Simulation summary

crystal; system; functional; remark; Bader partial charge on the reacting Hf atom in the transition-state structure [e]; Bader partial charge on the reacting Cl atom in the transition-state structure [e]; Bader partial charge on the reacting Mo atom in the transition-state structure [e]; Bader partial charge on the reacting F atom in the transition-state structure [e]
chlorinated monoclinic HfO2(-111), with 2.3 terminal Cl and 6.9 bridging Cl per nm²; reaction Cl* + MoF6 → F* + MoF5Cl, 1.31 nm² cell; r²SCAN+rVV10; "includes the strain of a crowded layer; the saddle covers only part of the step"; 2.69; -0.60; 3.15; -0.66